DFT results

hybrid DFT (HSE06) gives Be on Ga's site next to Fe on Ga's site in wurtzite GaN (space group P63mc) (charge 0, spin 3, about C1 symmetry, nucleus: Be with 3 N at 1.71 to 1.72 Å, part of the defect, 3.16 Å from the atom with the most spin) (remark: a state with opposed spins is lower; not HSE06's ground state) a ⁹Be hyperfine tensor principal value of least absolute size of 0.02 MHz, a principal hyperfine value of Be-9, middle in magnitude of -0.23 MHz and a largest-magnitude principal ⁹Be hyperfine value of -0.85 MHz.